the reaction CH3CHCH2* → CH3CHCH* + H* on Al-terminated RuAl(100) | harmonic transition-state theory on optB88-vdW//rev-vdW-DF2 (remark: the same calculation in rev-vdW-DF2 missed its lab check on barriers) | log10(kf/s⁻¹) at 200 °C: 0.8 | log10(kf/s⁻¹) at 300 °C: 2.9 | log10(kf/s⁻¹) at 400 °C: 4.4 | log10 of the backward rate constant in site⁻¹ s⁻¹ at 300 °C and unit coverages: 4.5 | log10 of the reaction probability per gas-surface collision at 300 °C: -6.1
α-cristobalite SiO2(101) surface with 4.9 single silanol groups per nm², band of the O-H stretch of OH bonded to Si (2 modes per cell) at the reacting site before the step O-H* + SiMe2(NMe2)2 → O-SiMe(NMe2)2* + CH4, cell area 1.6 nm² | rev-vdW-DF2 (remark: not checked against measurements) | integrated IR absorption intensity per cell, polarised along the surface normal: 5.4 km/mol